Calculated properties

When LaNiAs (space group P6₃/mmc) is calculated with PBEsol+U, the density of states within about 0.2 eV of the Fermi level is 0.429 states/eV per atom.
When Ta₃Nb₂Zn (space group P4/mmm) is calculated with DFT (PBEsol), the elastic constant C33 is 273.4 GPa, the elastic constant C44 is 58.43 GPa, the Drude plasma energy (mean over directions) is 5.479 eV, the Drude plasma energy (in the basal plane) is 6.131 eV, the Drude plasma energy (along c) is 3.858 eV and the resistivity times mean free path, ρλ (mean over directions) is 7.888 10⁻¹⁶ Ω m².
We ran r2SCAN meta-GGA on MgTi (space group P6̄m2) and found that its energy of formation is 0.06 eV/atom.
When Ag5Cu (space group Pmmm) is calculated with r2SCAN meta-GGA, the energy of formation is 0.06 eV/atom.
We ran r2SCAN meta-GGA on YCrO₃ (space group R3̄c) (remark: not the ground state) and found that its calculated band gap is 2.13 eV.
We ran DFT (PBEsol) on ZrAgZn4 (space group F-43m) and found that its lowest optical phonon at the zone centre (negative if imaginary) is 77.52 cm⁻¹.
We ran DD-RSH-CAM on CsNaHgS₂ (space group I4̄m2) and found that its calculated band gap is 2.42 eV.
We ran HSE06 hybrid DFT on Au₅Ni (space group P4/mmm) and found that its volume is 16.3 Å³/atom.